At the SCAN level, Ga4AlSb5 (Imm2) (+6.75% shear strain between [001] and [010]) shows a computed electronic band gap of 0.00 eV. As measured, Al0.2Ga0.8Sb (alloy, F-43m) has a band gap of 0.94 eV (300 K, cast ingot, p-type 8.6e17 to 2.8e18 cm-3, optical).
According to HISS, RbLiSnCl6 (P312) (at p = 2 GPa) has a computed electronic band gap of 5.15 eV.
At the HISS level, La3CuGe3 (Imm2) (-1% isotropic strain within the (001) plane) shows a computed electronic band gap of 0.00 eV.
According to HSE06 hybrid DFT, Ta2Ti3C2N3 (P-6m2) has a computed electronic band gap of 0.00 eV.